| crystal | symmetry | theory | shear modulus [GPa] | Young's modulus [GPa] | Poisson ratio | density [g/cm³] | hydrostatic bulk modulus [GPa] | universal anisotropy index |
|---|---|---|---|---|---|---|---|---|
| Sc2InB2 | Cmmm | DFT (r2SCAN) | 89.7 | 213 | 0.19 | 5.13 | 109 | 1.8 |
| CaAu<sub>2</sub>ZnGa | I-4m2, #119 | DFT (r2SCAN) | 11.1 | 31.7 | 0.43 | 9.36 | 75.6 | 8.7 |
| Ba<sub>3</sub>Fe<sub>2</sub>MoO<sub>9</sub> | P-3m1, #164 | r2SCAN+U | 73.4 | 188 | 0.28 | 6.41 | 144 | 0.97 |
| V<sub>2</sub>ZnC MAX phase | - | DFT (r2SCAN) | 110 | 273 | 0.24 | 6.31 | 175 | 0.02 |
| sigma-phase Nb<sub>2</sub>Pt | - | DFT (r2SCAN) | 107 | 277 | 0.30 | 12.4 | 226 | 0.28 |
| Sr<sub>2</sub>FeTiO<sub>6</sub> | P4/mmm, #123 | r2SCAN+U | 110 | 274 | 0.24 | 5.32 | 176 | 0.02 |
| MnCoRuSn | F-43m, #216 | DFT (r2SCAN) | 83.3 | 214 | 0.29 | 9.55 | 167 | 0.86 |
| CuIn<sub>2</sub> | Fm-3m, #225 | DFT (r2SCAN) | 33.6 | 87.0 | 0.29 | 7.81 | 70.4 | 0.02 |
| Ba6RhPd2Pt | R3 | DFT (r2SCAN) | 9.6 | 25.7 | 0.33 | 5.71 | 25.9 | 0.21 |
| AuAsO<sub>4</sub> | C2/c, #15 | DFT (r2SCAN) | 15.7 | 39.7 | 0.27 | 6.06 | 20.8 | 8.1 |
| Ag2OF3 | P-1 | r2SCAN+rVV10 | 17.2 | 46.6 | 0.35 | 5.82 | 43.1 | 3.2 |
| ordered Cs<sub>0.25</sub>Na<sub>0.75</sub>Li<sub>3</sub>GeO<sub>4</sub> | I4/m, #87 | DFT (r2SCAN) | 36.9 | 94.5 | 0.28 | 3.44 | 71.3 | 0.18 |
| ScTiP | P4/nmm, #129 | DFT (r2SCAN) | 79.9 | 198 | 0.24 | 4.12 | 126 | 0.37 |
| orthorhombic TbPdAl | - | DFT (r2SCAN) | 34.3 | 92.8 | 0.35 | 8.16 | 103 | 0.63 |
| Hf<sub>3</sub>NiIr<sub>2</sub>ZnGa<sub>2</sub> | Amm2, #38 | DFT (r2SCAN) | 70.7 | 187 | 0.32 | 13.5 | 173 | 1.4 |
| Mg<sub>2</sub>PdPt<sub>5</sub> | Pbam, #55 | DFT (r2SCAN) | 74.1 | 197 | 0.33 | 15.5 | 193 | 0.64 |